Calculated properties

According to r²SCAN, Ta8In (space group I4/mmm) (on the lattice of Ta8Al) has a lowest optical phonon at the zone centre (negative if imaginary) of 76.51 cm⁻¹. According to r²SCAN, scheelite-type CaMoO4 (space group I41/a) (+1.5% uniaxial strain along [110]) has a lowest optical phonon at the zone centre (negative if imaginary) of 115.3 cm⁻¹. At the GGA-PBEsol level, LiScPb2O6 (space group R3) (+1.6% uniaxial strain along [11-20]) shows a lowest optical phonon at the zone centre (negative if imaginary) of 117.6 cm⁻¹. According to r²SCAN+rVV10, FeGeO3 (space group Pmma) has a lowest optical phonon at the zone centre (negative if imaginary) of -32.32 cm⁻¹. According to r²SCAN, CsKIn2O2 (space group Cm) (+2.4% shear strain between [001] and [010]) has a lowest optical phonon at the zone centre (negative if imaginary) of 54.19 cm⁻¹. According to GGA-PBEsol, ordered BaPdTe0.75Se0.25 (space group Imm2) (+1% biaxial strain in the (010) plane) has a lowest optical phonon at the zone centre (negative if imaginary) of 53.49 cm⁻¹. At the r²SCAN level, FeGa2Si (space group P63/mmc) shows a lowest optical phonon at the zone centre (negative if imaginary) of 96.63 cm⁻¹. At the HSE level, YRh2GeAs (space group I4mm) shows a lowest optical phonon at the zone centre (negative if imaginary) of 120.3 cm⁻¹.